Q: What does DFT (r2SCAN) give for α-germanium(II) telluride (+0.8% biaxial strain in the (0001) plane)?
A: The strain along the (0001) plane normal is -0.821 %.

Task: estimate the DFT-PBEsol result for BeZnSeTe (space group R3m) (-2% biaxial strain in the (0001) plane).
Answer: strain along the (0001) plane normal 1.122 %

Task: estimate the DFT-PBEsol result for delafossite CuAlO2 (space group R-3m) (+0.5% biaxial strain in the (0001) plane) (remark: doubtful).
Answer: strain along the (0001) plane normal -0.172 %

Q: What does DFT-PBEsol give for NaInSe2 (space group R-3m) (+3.6% biaxial strain in the (0001) plane)?
A: The strain along the (0001) plane normal is -2.720 %.

Q: What does DFT-PBEsol give for InAlN2 (space group R3m) (+0.8% biaxial strain in the (0001) plane)?
A: The strain along the (0001) plane normal is -0.409 %.

Task: estimate the DFT-PBEsol result for hexagonal lanthanum oxysulphide (+4.5% biaxial strain in the (0001) plane).
Answer: strain along the (0001) plane normal -3.961 %

Task: estimate the DFT-PBEsol result for Rb2PtC2 (space group P-3m1) (+3% biaxial strain in the (0001) plane).
Answer: strain along the (0001) plane normal -0.165 %

Task: estimate the DFT-PBEsol result for α-AlF3 (space group R-3c) (-1.5% biaxial strain in the (0001) plane).
Answer: strain along the (0001) plane normal 0.532 %

Q: What does DFT-PBEsol give for rhombohedral Al4C3 (space group R-3m) (-0.8% biaxial strain in the (0001) plane)?
A: The strain along the (0001) plane normal is 0.238 %.

Q: What does DFT-PBEsol give for MgZnO2 (space group R-3m) (+1.5% biaxial strain in the (0001) plane)?
A: The strain along the (0001) plane normal is -0.924 %.

Q: What does DFT-PBEsol give for NiAs-type SnCu (-2.4% biaxial strain in the (0001) plane)?
A: The strain along the (0001) plane normal is 1.776 %.

Q: What does DFT-PBEsol give for carborundum (space group P3m1) (+0.75% biaxial strain in the (0001) plane)?
A: The strain along the (0001) plane normal is -0.163 %.

Task: estimate the PBE+D3(BJ) result for cadmium dichloride (space group R-3m) (+1.2% biaxial strain in the (0001) plane).
Answer: strain along the (0001) plane normal -1.197 %

Task: estimate the DFT (r2SCAN) result for magnesium carbodiimide (space group R-3m) (-1.2% biaxial strain in the (0001) plane).
Answer: strain along the (0001) plane normal 0.358 %

Q: What does DFT-PBEsol give for InGaN2 (space group P3m1) (-1.2% biaxial strain in the (0001) plane)?
A: The strain along the (0001) plane normal is 0.720 %.

Q: What does DFT-PBEsol give for hcp yttrium (+1% biaxial strain in the (0001) plane)?
A: The strain along the (0001) plane normal is -0.579 %.

Task: estimate the DFT-PBEsol result for 2H-metallic silver (+0.5% biaxial strain in the (0001) plane).
Answer: strain along the (0001) plane normal -0.429 %

Task: estimate the PBE+D3(BJ) result for brucite (MgH2O2) (+3% biaxial strain in the (0001) plane).
Answer: strain along the (0001) plane normal -1.103 %

Task: estimate the DFT-PBEsol result for aluminium nitride (+1.2% biaxial strain in the (0001) plane).
Answer: strain along the (0001) plane normal -0.766 %

Task: estimate the DFT-PBEsol result for hexagonal tungsten monocarbide (+3% biaxial strain in the (0001) plane).
Answer: strain along the (0001) plane normal -1.076 %

Task: estimate the DFT (r2SCAN) result for IrAl3 (space group P6_3/mmc) (-1.5% biaxial strain in the (0001) plane).
Answer: strain along the (0001) plane normal 0.434 %

Task: estimate the DFT-PBEsol result for Zn2STe (space group R3m) (+1.5% biaxial strain in the (0001) plane).
Answer: strain along the (0001) plane normal -0.913 %

Q: What does DFT-PBEsol give for zinc germanium dinitride (space group R-3m) (+1% biaxial strain in the (0001) plane)?
A: The strain along the (0001) plane normal is -0.448 %.

Task: estimate the DFT-PBEsol result for CaMg2As2 (space group P-3m1) (-0.75% biaxial strain in the (0001) plane).
Answer: strain along the (0001) plane normal 0.465 %

Task: estimate the DFT-PBEsol result for SrMg2Sb2 (space group P-3m1) (-1% biaxial strain in the (0001) plane).
Answer: strain along the (0001) plane normal 0.665 %

Task: estimate the DFT-PBEsol result for beta-strontium carbodiimide (+1.6% biaxial strain in the (0001) plane).
Answer: strain along the (0001) plane normal -1.049 %

Task: estimate the DFT (r2SCAN) result for Ta2NbN3 (space group R32) (+3.6% biaxial strain in the (0001) plane).
Answer: strain along the (0001) plane normal -1.114 %

Task: estimate the DFT-PBEsol result for wurtzite InN (space group P63mc) (+1.2% biaxial strain in the (0001) plane).
Answer: strain along the (0001) plane normal -0.981 %

Q: What does DFT (r2SCAN) give for 2H-SiGe (+2.4% biaxial strain in the (0001) plane)?
A: The strain along the (0001) plane normal is -0.552 %.

Task: estimate the DFT-PBEsol result for zinc silicon nitride (space group P3m1) (-1% biaxial strain in the (0001) plane).
Answer: strain along the (0001) plane normal 0.462 %

Task: estimate the DFT-PBEsol result for GaAlP2 (space group P3m1) (-1% biaxial strain in the (0001) plane).
Answer: strain along the (0001) plane normal 0.464 %

Q: What does DFT-PBEsol give for Al2PAs (space group P3m1) (+1.2% biaxial strain in the (0001) plane)?
A: The strain along the (0001) plane normal is -0.597 %.